We ran HSE06 on a (010)-oriented surface of SrO2 (space group C2/c, No. 15) (thickness t = 3.8 Å) and found that its ionization energy is 5.5 eV.

We ran r2SCAN+rVV10 on a neutral F interstitial in YScO3 (space group R-3) (40-atom cell, from the pure elements) (remark: doubtful: it includes the strain energy of another functional's geometry) and found that its defect formation energy is -1.1 eV.

When a (110)-oriented surface of BaSrIn (space group F-43m, No. 216) (thickness t = 5.8 Å) is calculated with r2SCAN+SOC, the density of states within about 0.2 eV of the Fermi level is 1.659 states/eV per atom.

When ordered Ba0.875Ca0.125Pb2 (space group Pm, No. 6) is calculated with HSE06 (remark: doubtful: the gap is so narrow that the bands may be crossed or inverted), the theoretical band gap is 0.1 eV.

We ran PBEsol on a neutral Pd vacancy in Ba2Pd6SiAs (space group R-3m) (30-atom cell) and found that its mean outward shift of the defect site's first shell of neighbours is 0.067 Å and its largest shift of a host atom is 0.281 Å.

When La2ZrTiSi2 (space group P-4m2) is calculated with PBEsol+DMFT, the largest lasting moment of a d shell in the paramagnet is 0.391 μB, the largest instantaneous moment of a d shell is 1.654 μB and the mass enhancement of the quasiparticles is 1.118.

When Ti4GaC2S (space group P-6m2, No. 187) is calculated with r2SCAN+SOC, the density of states within about 0.4 eV of the Fermi level is 0.325 states/eV per atom.

We ran HSE06 on a (10-10)-oriented surface of UHg2 (space group P6/mmm, No. 191) (thickness t = 17.6 Å) and found that its density of states within about 0.2 eV of the Fermi level is 0.451 states/eV per atom, its spin polarisation near the Fermi level is -4.12 % and its largest spin moment on one atom is 2.809 μB.

We ran r2SCAN+SOC on the (110) surface of CsRb4Br5 (space group I4/mmm) (6.9 Å film) (remark: doubtful: it includes the strain energy of another functional's geometry) and found that its surface energy is 0.1 J/m2.

We ran PBEsol on a (11-20)-oriented surface of LaFeO3 (space group R-3c, No. 167) (thickness t = 5.4 Å) (remark: doubtful) and found that its spin polarisation near the Fermi level is -73.26 %.

When Bi3SbSe2Te4 (space group Pm, No. 6) is calculated with HSE06+D3, the theoretical band gap is 0.6 eV.

When NbZn (space group P4/nmm) is calculated with HSE06, the density of states within about 0.4 eV of the Fermi level is 0.666 states/eV per atom.